First-principles data

9R copper | r2SCAN | average Bader volume of Cu 11.4 Å^3
orthorhombic SrCu$_{5}$P$_{3}$ (space group Cmcm, orthorhombic) | r2SCAN | average Bader volume of Sr 17.9 Å^3 | average Bader volume of Cu 12.1 Å^3 | average Bader volume of P 19.1 Å^3
monoclinic Y$_{3}$Te$_{4}$ (space group C2/m, monoclinic) | r²SCAN+rVV10 | average Bader volume of Y 16.6 Å^3 | average Bader volume of Te 44.3 Å^3
monoclinic Rb$_{5}$SbO$_{5}$ (space group C2/c, monoclinic) | r2SCAN | average Bader volume of Rb 25.6 Å^3 | average Bader volume of Sb 11.9 Å^3 | average Bader volume of O 18.1 Å^3